Simulation summary

| formula | space group | theory | volume [Å³/atom] |
|---|---|---|---|
| Ca2AgSc2Ge2O8(AsO4) | I41/acd | r²SCAN | 12.4 |
| monoclinic Au2SiTe3 | Cc, No. 9 | r2SCAN+rVV10 | 27.8 |